When MoGeSi (I4mm, tetragonal) is calculated with DFT-LDA, the DOS near E_F (about ±0.4 eV) is 0.182 states/eV per atom.

When antimony replacing germanium in BeGeAs2 (R3m, rhombohedral) (1 out of 7) is calculated with r2SCAN meta-GGA, the DOS near E_F (about ±0.4 eV) is 0.109 states/eV per atom.

When neutral interstitial hydrogen in rutile-type IrO2 (+0.75% biaxial strain in the (001) plane, 24-atom supercell) is calculated with MS2, the DOS near E_F (about ±0.4 eV) is 0.443 states/eV per atom.

We ran PBE+D3(BJ) on MoSeTe (P6_3mc, hexagonal) and found that its lowest zone-center optical phonon frequency (negative if imaginary) is 31.31 1/cm, its ε_∞ (isotropic average) is 16.55 and its orientationally averaged refractive index in the long-wavelength limit is 4.069.

We ran PET-OMAD-S (machine-learned potential) on ordered Ga0.5Al0.5P0.5Sb0.5 (P3m1, trigonal) and found that its C44 is 25.63 GPa, its Poisson's ratio (Hill) is 0.290, its H_V (empirical estimate) is 4.417 GPa, its polycrystalline longitudinal elastic wave velocity v_l is 4.829 km s⁻¹, its S-wave velocity of the polycrystalline material is 2.625 km s⁻¹ and its Debye temperature (elastic) is 300.6 K.

We ran PBE+D3(BJ) on a sheet of Janus SnSSe (P3m1) (4 layers) (remark: doubtful) and found that its E_vac − E_VBM is 5.5 eV.

We ran DFT-LDA on FePtNi2 (Pmmm, orthorhombic) and found that its polycrystalline longitudinal elastic wave velocity v_l is 5.310 km s⁻¹, its S-wave velocity of the polycrystalline material is 2.648 km s⁻¹ and its Debye temperature (elastic) is 390.7 K.

We ran TPSS on a neutral silicon monovacancy in Mn2FeSi (Fm-3m, cubic) (32-atom supercell, referenced to the pure elements) (remark: not the ground state; doubtful: it includes the strain energy of another functional's geometry) and found that its energy of formation is 4.3 eV.